First-principles data

With DFT (PBEsol), we obtain for tetragonal Pd₇In in I4/mmm, no. 139 a cell volume per atom of 15.1 Å³/atom.
With SCAN, we obtain for tetragonal LaHfAs in P4/nmm, no. 129 an E_f of -1.00 eV per atom.
With r2SCAN+D3(BJ)-ATM, we obtain for Sc2C in P-3m1 (+0.5% biaxial strain in the (0001) plane) a density of states N(E) averaged over approximately EF ± 0.2 eV of 0.776 states/eV per atom, an average band velocity magnitude at EF of 2.182 10⁵ m/s, an energy relative to the unstrained structure of 0.702 meV/atom and a mean in-plane stress (negative in compression) of 1.275 GPa.
With HSE06 hybrid DFT, we obtain for tetragonal TaTiRh₄Al₆ in I4/mmm, no. 139 an E_f of -1.03 eV per atom.